Calculated properties

Q: What does r²SCAN give for the (0001) surface of 1T-RhTe2 (P-3m1)?
A: The adsorption energy of intact H2O (r²SCAN) is -0.11 eV.

Task: estimate the G0W0@HSE06 result for In5SnSb3Te (P1) (start: HSE06).
Answer: minimum direct G0W0 band gap (HSE06 starting point) 0.29 eV and minimum direct gap minus fundamental gap (G0W0 on HSE06) 0.00 eV

Q: What does r2SCAN+U, scaled to measurement give for ordered Sr0.8Ca0.2O (R-3m)?
A: The E_em(Mn²⁺) from r²SCAN+U is 2.09 eV.

Q: What does r²SCAN give for PtTi2N (Cmcm)?
A: The ΔE_f is -1.45 eV atom⁻¹.

Task: estimate the r²SCAN result for Al4Ir2Li3 (P-3m1).
Answer: magnetic moment per atom 0.00 μB per atom

Task: estimate the r2SCAN+rVV10 result for gallium(III) telluride (Ga2Te3) (Cc).
Answer: calculated density 5.52 g/cm^3, signed distance to the hull of all other phases (positive above) -3 meV/atom and E_coh 3.08 eV atom⁻¹
When Ga2Te3 (F-43m) is measured, the cohesive energy is 3.04 eV per atom (heats of formation). When Ga2Te3 (sphalerite, F-43m) is measured, the density is 5.75 g/cm³.

Q: What does HSE06+D3 give for HfSe2 (P-3m1)?
A: The calculated band gap E_g is 0.81 eV.
When HfSe2 (P-3m1) is measured, the band gap is 1.1 eV.

Q: What does an optimally tuned hybrid with spin-orbit coupling give for SnAu2SrS4 (I222)?
A: The calculated band gap E_g is 2.12 eV.

Q: What does r²SCAN give for Pt2Li (Fd-3m) (no spin)?
A: The calculated density is 13.13 g/cm^3, the E_coh is 4.78 eV atom⁻¹ and the DOS at the Fermi level is 0.353 per eV per atom.

Task: estimate the r²SCAN result for Ruddlesden-Popper distrontium iridium tetroxide(001) surface.
Answer: surface energy γ 0.68 J/m2

Q: What does r²SCAN give for Pt5BaSi12 (C2/m)?
A: The magnetic moment per atom is 0.00 μB per atom.

Q: What does r²SCAN give for a (11-1)-oriented surface of lanthanum(III) tungstate (La2W3O12) (C2/c)?
A: The surface energy γ is 0.53 J/m2.